Simulation summary

| Compound | Space group | Method | net spin moment [μB/atom] |
|---|---|---|---|
| Ba3Ru2Nb2O12 | P4/mmm | DFT-r2SCAN | 0.2 |
| K2NiVBr6 | P21/c | r2SCAN+U | 0.5 |
| RbInGe2Te6 | P1 | r2SCAN+rVV10 | 0.0 |
| Tl2Ni3F8 | R-3m | r2SCAN+rVV10 | 0.5 |
| Tl2Mg3Se4 | Ibam | r2SCAN+rVV10 | 0.0 |
| Ca7Pt3 | P63mc | DFT-PBE | 0.0 |
| Li3N | Fm-3m | r2SCAN+rVV10 | 0.0 |
| LaAuO2 | R-3m | DFT-r2SCAN | 0.0 |
| ThSn2O6 | C2/m | r2SCANh | 0.0 |
| Lu2Fe15Al2 | R-3m | DFT-PBE | 1.4 |
| CsBa2Nb3O10 | P4/mmm | DFT-HSE06 | 0.0 |
| NaSrAuGe | Ama2 | DFT-PBE | 0.0 |
| YSc2TiN4 | I4/mmm | DFT-r2SCAN | 0.0 |
| Cs2CrVF6 | I4/mmm | DFT-r2SCAN | 0.0 |
| SrMo2O2(P2O7)2 | P21/c | r2SCAN+U | 0.0 |
| pyrochlore lanthanum hafnate | - | DFT-r2SCAN | 0.0 |